Calculated properties

| crystal | system | method | remark | result |
|---|---|---|---|---|
| an O vacancy with added 2 H near the interface of amorphous Al2O3 on amorphous In3GaZn2O8 | 0.4 Å into the amorphous In3GaZn2O8 from interface 1 | DFT-HSE06 | one site in one model; a lower structure may be missing; the passivant doesn't stay bonded at the defect; not checked against measurements | passivation energy gain relative to 2 free H atoms (positive = bound), for the Fermi level at E_V in a-In3GaZn2O8 9.91 eV; binding energy of 2 H relative to free atoms (positive = bound), with the Fermi level at midgap of amorphous In3GaZn2O8 7.65 eV; energy required to remove 2 H as free atoms, with E_F at the CBM of amorphous In3GaZn2O8 5.39 eV |
| an O vacancy with added 2 H near the interface of amorphous Al2O3 on amorphous SiO2 | 0.6 Å into the amorphous Al2O3 from interface 1 | DFT-HSE06 | one site in one model; includes a wider rearrangement of the stack; not checked against measurements | E_b relative to 2 free H atoms (positive if bound), at fixed charge q = +1 4.26 eV; binding energy of 2 H relative to free atoms (positive = bound), with the Fermi level at midgap of amorphous Al2O3 5.68 eV |